Calculated properties

compound & symmetry & functional & conduction-band density-of-states effective mass [m_e] & effective density of states in the conduction band at 300 K [per cm³] & energy of the next conduction band above the lowest one [eV] & effective mass of a hole (m*h) [m_e] & density-of-states mass md* for holes [m_e] & effective density of states for holes at T = 300 K [per cm³] \\
\hline
monoclinic Pa2 S6 Sn1 & C2/c & r2SCAN+rVV10 & 10 & 7.9e+20 & 0.00 & 1.4 & 2.2 & 8.1e+19 \\
monoclinic Mg1 Ni1 O6 Y2 & P2_1/c & r2SCAN+U & 5.2 & 2.9e+20 & 0.00 & 3.1 & 5.4 & 3.1e+20 \\